First-principles data

- KMoO2 in R-3m, temperature: 300: Boltzmann equation in r²SCAN+U (remark: without scattering by spins) orientation-averaged phonon thermal conductivity at room temperature from r²SCAN+U Boltzmann transport calculations 11.57 W/(m·K), smallest eigenvalue of the κ_lat tensor (r2SCAN+U, T = 300 K) 5.82 W/(m·K), κ_lat anisotropy (most conductive over least conductive direction) at room temperature calculated with r2SCAN+U 2.5
- ZnInGaGeAs4 in I-4: HSE formation energy per atom -0.30 eV atom⁻¹
- LiY2NCl2 in P-3m1: r²SCAN+D4 formation energy per atom -1.93 eV atom⁻¹
- SrMg2InGaN4 in P42/m: r²SCAN computed bandgap energy 1.54 eV
- MgAu2GeTe4 in I-42m: r²SCAN volume per atom 31.4 Å³ per atom
- PbPoSe3 in R3m: HSE06 with spin-orbit coupling HSE06+SOC band gap 0.00 eV
- Hf4B2BiS in P-6m2: r²SCAN mass density 11.60 g/cm^3, energy relative to competing phases -4 meV atom⁻¹, cohesive energy 6.34 eV atom⁻¹, N(E_F) 0.37 per eV per atom
- MnCoSi4 in I41/acd, (114) surface, no spin: r²SCAN surface energy σ 2.06 J/m²
- Ca4MgNi in F-43m: revTPSS mass density 2.24 g/cm^3, N(E_F) 0.80 per eV per atom
- Al9Sb7Te3(001) surface in Cm: r²SCAN+rVV10 (remark: may be polar) surface energy σ 0.33 J/m²
- Ca2CdVO4 in P4/mmm, temperature: 300: Boltzmann equation in PET-OMat, on a structure that the potential relaxed and DFT didn't off-diagonal fraction κ_OD/κ_L at room temperature (phonon Boltzmann transport, MLFF) 4.40 %, τ_4ph⁻¹/τ_tot⁻¹ for heat-carrying phonons at room temperature (machine-learned potential, Boltzmann equation) 14.2 %, mean free path above which phonons carry half of the heat at room temperature (Boltzmann transport, machine-learned potential) 103.8 nm, a-axis lattice thermal conductivity at room temperature (BTE, machine-learned potential) 8.82 W/(m·K), MLIP-based phonon thermal conductivity in the b direction at room temperature from Boltzmann transport theory 8.82 W/(m·K), κ_L,c(300 K) from MLIP + phonon BTE 9.11 W/(m·K)
- Sc10O6Se9 in C2/m: HSE computed bandgap energy 1.63 eV
- Ta2ReB2 in P4/mbm: r²SCAN mass density 15.89 g/cm^3, energy relative to competing phases -37 meV atom⁻¹, cohesive energy 7.94 eV atom⁻¹, N(E_F) 0.30 per eV per atom
- CoO2 in Pnma: r²SCAN shear modulus of elasticity 94 GPa, Young's modulus (Y) 235 GPa
- paracostibite CoSbS, temperature: 900, bands: hse06, carriers: electrons, doping: 19: phonons at Γ and the response to a field (r²SCAN) relative permittivity ε_r (static, AMSET input) 26.4, effective energy of the polar optical phonons 30 meV
- Fe2BeAs2 in P2_1/m: r²SCAN mass density 5.59 g/cm^3, energy relative to competing phases 125 meV atom⁻¹, cohesive energy 3.80 eV atom⁻¹, N(E_F) 0.31 per eV per atom
- Sn3TeS5 in P31m: r²SCAN+rVV10 compression modulus 32 GPa
- CuIrO2 in R-3m, temperature: 300: Boltzmann equation in PET-MAD, on a structure that the potential relaxed and DFT didn't average κ_L at room temperature (MLIP, BTE) 20.18 W/(m·K), lattice thermal conductivity along the most conductive direction at room temperature from the Boltzmann transport equation with a machine-learned potential 20.53 W/(m·K), phonon thermal conductivity κ_ph in the direction where it is lowest, from the Boltzmann equation with an ML potential at room temperature 19.48 W/(m·K), κ_L anisotropy (max/min) at room temperature from the phonon BTE with an ML potential 1.05, κ_L,avg (300 K, isotopically pure, BTE, MLIP) 20.68 W/(m·K), mode-averaged relative phonon linewidth ⟨Γ/ω⟩ (MLFF + BTE, 300 K) 3.64 %
- Sc2Cu2In(111) surface in P4/mbm: r²SCAN surface energy σ 1.44 J/m²
- CuAlAs4 in P4_1: HSE computed bandgap energy 1.18 eV
- HgCdI4 in P-4m2: r²SCAN net magnetic moment μ 0.00 Bohr magnetons per atom
- Ta3Os(001) surface in P4/mmm: GGA-PBEsol work function Φ 3.72 eV
- MgW2O7 in P21/m: r²SCANh computed bandgap energy 4.19 eV
- YSc6Se8 in Immm: r²SCAN reflectance contrast between polarisations at 633 nm 1 points, average interband ε_2 from 800 to 2500 nm 4.4, ⟨σ_abs⟩/V over the 700–1350 nm band for a small sphere in H₂O 29.5 μm² per μm³, ⟨σ_abs⟩/V over the 400–700 nm band for a small sphere in H₂O 10.4 μm² per μm³
- SiS2 in Fdd2: r²SCAN+rVV10 mass density 2.16 g/cm^3, energy relative to competing phases 14 meV atom⁻¹, cohesive energy 4.40 eV atom⁻¹ [experiment: SiS2 (Ibam): cohesive energy = 4.21 eV per atom (heats of formation); SiS2 (orthorhombic, Ibam): density = 2.02 g/cm³]
- ScGeSe3 in R-3: r²SCAN+rVV10 formation energy per atom -1.11 eV atom⁻¹
- Ta3As2Se in P-62m: r²SCAN+rVV10 mass density 12.38 g/cm^3, cohesive energy 6.26 eV atom⁻¹, N(E_F) 0.44 per eV per atom
- Zr4B4BiS in P-6m2: GGA-PBEsol net magnetic moment μ 0.00 Bohr magnetons per atom
- ZnAl2SnN4(112) surface in I-4: r²SCAN (remark: may be polar) surface energy σ 2.46 J/m²
- tetragonal TmAgTe2, carriers: holes: PBEsol, with HSE06's band energies acoustic scattering fraction of the p-type resistivity ρ_ac/ρ (nearest 5%) 5 %, HSE06 valence-band density-of-states mass 0.40 m_e
- MgSi11C11 in P3m1: GGA-PBEsol compression modulus 204 GPa
- HgNbHSe2 in P-6m2: r²SCAN+rVV10 formation energy per atom -0.69 eV atom⁻¹